DFT results

1. the gas-phase dissociation GeH(OH)2 → GeH(OH) + OH: PBE0-D3(BJ)//ωB97X-D3(BJ) (remark: not checked against measurements) bond strength (BDE, 0 K) 2.76 eV
2. amorphous oxide with a metal composition of In:Ga:Zn = 2:2:1, 98 O atoms, no defects, quench #5: r²SCAN with semicore states (remark: such values missed their lab check; a learned potential made the glass) avg. ¹⁷O QCC magnitude (C_Q, all sites) 3.70 MHz, average magnitude of C_Q(¹⁷O) for the 54 O atoms bonded to 3 metals 4.66 MHz, average magnitude of C_Q(¹⁷O) for the 44 O atoms bonded to 4 metals 2.53 MHz
3. diamond cubic Si (No. 227), As–vacancy pair (V_Si–As_Si), at the energy minimum of the migration path: DFT (r2SCAN) (remark: a rival form or path lies close; this method missed its lab check) relaxation volume of the defect with charge 0 -13.6 Å3
4. amorphous SiO2 with 4.1 OH/nm², reaction O-[C4H12NSi]* + MoO2Br2 → O-MoOBr2(O[C4H12NSi])* at a full inhibitor layer of bis(dimethylamino)dimethylsilane (bound by SiMe2(NMe2)2 + H* → SiC4H12N* + C2H7N; 2.1 per nm²), slab cell with a surface area of 1.45 nm²: rev-vdW-DF2//r²SCAN+rVV10 (remark: not checked against measurements; one patch of a glass that a learned potential made; the slab has a lower form) transition-state energy referenced to the reactants at infinite separation 1.13 eV, E_TS − E_IS, with the adsorbed state as initial state (IS) 1.84 eV, reaction energy to the adsorbed products, relative to the separated reactants -0.10 eV